Calculated properties

Compound	Space group	Functional	Result
BeLiAs	P4/nmm	r2SCAN with spin-orbit coupling	spin splitting at the valence edge in r2SCAN 0.000 meV; Rashba coefficient of the valence edge in r2SCAN 0.00 eV Å; spin splitting at the conduction edge in r2SCAN 0.000 meV; Rashba coefficient of the conduction edge in r2SCAN 0.00 eV Å; valley splitting of the valence edge in r2SCAN 0.000 meV
SnHfBa2O6	I4/mmm	HSE06	theoretical band gap 5.57 eV